DFT results

* NaLiPd3O4 in Imm2: r2SCAN+rVV10 (remark: doubtful: the cell and its end members may not have kept one structure) E_mix (ref. Na2Pd3O4 and Li2Pd3O4, both Immm) 8.752 meV per atom